TaNiSi (Pnma) by HISS → calculated band gap 0.00 eV
ScNiGa2 (Cmcm), (001) surface, 9.6 Å film by PBEsol → calculated band gap 0.00 eV
ZrHf2S6 (P-31m) by LDA → calculated band gap 0.77 eV
AlSeCl (P3m1) by DD-RSH-CAM → calculated band gap 5.62 eV
(11-20) La3BiS2 surface (P-3m1), d_slab = 6.4 Å by PBEsol → calculated band gap 0.00 eV
LaNi2Zn5, thin (010)-oriented layer, thickness ≈ 7 Å, indices referred to the ordered cell, Cd substituted for the outermost Zn by r2SCAN → calculated band gap 0.00 eV
(001) InCdBr3 surface (Pnma), d_slab = 15.1 Å by HISS → calculated band gap 2.72 eV
CdGePAs (Cc), (010) surface, 8.2 Å film by r2SCAN → calculated band gap 0.92 eV
(101) Ca2LaZn3 surface (P4/mmm), d_slab = 10.3 Å by HSE12s → calculated band gap 0.00 eV
(100) Pt2Cu5Ge surface (Pbam), d_slab = 7.9 Å by r2SCAN → calculated band gap 0.00 eV
(110) Sc5IrZn4 surface (P4/mmm), d_slab = 9.3 Å by HSE06 → calculated band gap 0.00 eV
Sr3PSb (Pmmn) by HSE06 → calculated band gap 1.39 eV
Ni3Cu7 (C2/m), (010) surface, 5.3 Å film by LDA → calculated band gap 0.00 eV
RhPt8Al2 (C2/m), (001) surface, 11.8 Å film by HSE06 → calculated band gap 0.00 eV
Cs3KSc4Te8 (Imm2) by BLYP → calculated band gap 0.95 eV
(11-20) BaCdOS surface (P63mc), d_slab = 6.3 Å by HSE06 → calculated band gap 3.10 eV